Simulation summary

Formula  Symmetry  System  Theory  Remark  Electron affinity [eV]  observed
ferroelectric orthorhombic zirconium oxide(100)  -  10.6 Å thick layer  HSE06@PBE  -  2.68  ZrO2 (phase not stated): electron affinity 2.5 eV
SiGe5C6(10-10)  P31m, #157  14.3 Å thick layer  r²SCAN  -  4.23  -
ZnGeBr6  R3, #146  free-standing 2D crystal, number of layers: 3  PBE+D3(BJ)  doubtful  5.54  -
Ta2O5 (tantalum(V) oxide)  Cmmm, #65  (010) surface, 6.5 Å thick layer  HSE06@PBE  -  3.01  Ta2O5 (phase not stated): electron affinity 3.3 eV